Simulation summary

1. TaMoIr10 (C2/m): WC (remark: doubtful: it includes the strain energy of another functional's geometry) energy of mixing from MoIr5 and TaIr5 in the Cmmm structure -1.121 meV/atom